Computed values

When HfPb₃O₈ (space group #71) is calculated with PET-MAD-S 1.6 (machine-learned potential) (remark: doubtful: the cell and its end members may not have kept one structure), the energy of mixing from PbO2 and HfO2 in the P42/mnm structure is 27.30 meV/atom.
We ran PBEsol0 on Hf₃PbO₈ (space group #71) (remark: doubtful: the cell and its end members may not have kept one structure) and found that its energy of mixing from PbO2 and HfO2 in the P42/mnm structure is 19.34 meV/atom.
When HfPbO₄ (space group #109) is calculated with r2SCAN+rVV10 (remark: doubtful: the cell and its end members may not have kept one structure), the energy of mixing from PbO2 and HfO2 in the P42/mnm structure is 33.00 meV/atom.